Simulation summary

- SrZn2 (Imma): DFT-PBE theoretical band-gap energy 0.00 eV
- strontium aluminum silicide Sr3Al2Si4 (P-62m, no. 189): DFT-r2SCAN magnetic moment per atom 0.00 μ_B/atom
- TlBiSe2 (R-3m): r²SCAN+rVV10 theoretical minimum vertical gap of the isolated monolayer minus its band gap 0.32 eV, ionisation energy of a free-standing layer 5.38 eV, vacuum level offset ΔE_vac between the two sides of an isolated layer 1.61 eV, theoretical ΔE_g (free-standing 1L − bulk) 0.79 eV, isolated-layer net areal moment density m/A 0 μB per nm²
- iron vanadium oxide Fe2V3O8 (Cmc2_1, no. 36): r²SCAN+U average volume per atom 10.8 Å3/atom
- scandium tantalum boride ScTaB4 (Pmmm, no. 47): DFT-r2SCAN theoretical band-gap energy 0.00 eV
- LaLiS6Si2 (P1, no. 1): DFT-r2SCAN magnetic moment per atom 0.00 μ_B/atom
- Rb-Mn-Co-In compound RbMn3Co2In6 (P6/mmm, no. 191): DFT-r2SCAN average volume per atom 21.1 Å3/atom
- CN2OTh (P2_1/m, no. 11): DFT-r2SCAN mass density 7.33 g/cc, cohesive energy 6.93 eV per atom
- Li2Ca6N9 (P-3m1): DFT-PBE heat of formation -0.57 eV per atom
- KNaO4S (P3m1, no. 156): DFT-r2SCAN theoretical direct band gap 6.06 eV
- AsBaHMg (P31m, no. 157): DFT-PBE theoretical band-gap energy 1.41 eV
- Ba2BrEuI5 (P1, no. 1): DFT-PBE average volume per atom 55.0 Å3/atom